Computed values

| compound | case | method | remark | result |
|---|---|---|---|---|
| amorphous HfO2 film surface with an areal OH density of 6.7/nm² | HfCl4 adsorbed on a full inhibitor layer of 3-hexyne (bound by hexyne + H* → C6H11*; 2.5 per nm²), less one molecule per cell,, 1.19 nm² surface unit cell | transition-state theory on r²SCAN+rVV10 | not checked against measurements; one patch of a glass that a learned potential made; with estimated vibrations | Arrhenius activation energy of molecular desorption at 250 °C 1.84 eV; log10 of the prefactor of molecular desorption in s⁻¹ at 250 °C 17.7; log10 of the molecular desorption rate constant in s⁻¹ at 150 °C -4.2; log10 of the molecular desorption rate constant in s⁻¹ at 250 °C 0.0; log10 of the molecular desorption rate constant in s⁻¹ at 350 °C 2.8 |
| gaseous VO(OiPr) | name: isopropoxooxovanadium | ωB97M-V//ωB97X-D3(BJ) | not checked against measurements; unsure, as CCSD(T) disagrees | ionisation energy (vertical) 8.37 eV; adiabatic ionization energy (AIE) 7.63 eV |
| H interstitial defect in the vicinity of the monoclinic ZrO2(001)/a-SiO2 interface | in monoclinic ZrO2, 4.7 Å from interface 1, bonded to 1 O in the +1 charge state and to 3 Zr in the -1 charge state | HISS | one site in one model; a metastable level in HSE06; the H stays a proton, with its electrons on the stack's own atoms; the same calculation in HSE06 missed its lab check | Et − EV (+1/0, m-ZrO2) 5.66 eV; Et − EV (0/-1, m-ZrO2) 3.62 eV |
| amorphous InGaZnO4 quenched at 270 K/ps | O atom (bonded to 1 In, 1 Ga and 1 Zn; 2.42 Å from the defect) at interstitial H (charge -1; as a hydroxyl; nearest metals Zn at 2.5 Å, In at 2.5 Å, In at 2.7 Å, Zn at 2.7 Å and Zn at 2.8 Å) | HSE06 on r²SCAN geometries | such values missed their lab check; a learned potential made the glass; the structure isn't a minimum in HSE06; it may ionize in a larger cell; metals trap two of the electrons, and in HSE06 such forms are almost never as stable as charge +1; includes a lasting rearrangement of the glass | C_Q (e²qQ/h) of ¹⁷O 5.18 MHz |
| interstitial H in amorphous In-Ga-Zn oxide (In:Ga:Zn = 2:2:1) | 168-atom sample no. 6 | HSE06 (relaxed in HSE06) | a learned potential made the glass; not checked against measurements; the RPA puts such levels lower in energy | position of the (+1/-1) defect level below the bottom of the conduction band (energetically most favourable site for each charge, hydride centres only at -1) -0.74 eV; E_CBM − ε(+1/-1), each charge state in its own ground-state site -0.42 eV |
| amorphous-phase HfSiO4 | reaction Hf-O + NH3 → Hf-NH2 + H-O of one molecule with one Hf-O bond, at one 2.11 Å bond picked as typical, with the attacked Hf bonded to 6 O, and the leaving O to 1 Si and 2 Hf at angles of 92° and 135° to the bond, with the molecule beside it, before it reacts | r²SCAN+rVV10 | a learned potential made the glass | net Bader charge of the hafnium atom under attack 2.68 e; partial charge (Bader) on the leaving O -1.49 e; q_Bader(N of the molecule) -1.28 e; Bader charge q(H) of the transferred atom 0.46 e |
| [Ga(C2H4N4)(H2O)5]³⁺ dissolved in water | octahedral, singlet, ligand bound by 1 ring N, protonated at ring N; ligand, in any protonation state: 3-amino-1,2,4-triazole | ωB97M-V/SMD//B3LYP-D4 with 12 explicit outer waters | - | total IAO charge on the outer water molecules 0.96 e |
| the gas-phase ligand exchange In(CH3)3 + AlCl3 → In(CH3)2Cl + Al(CH3)Cl2 | - | PW6B95-D3(BJ)//ωB97X-D3(BJ) | not checked against measurements | enthalpy change from reactants to products at 298 K -28.4 kJ mol⁻¹ |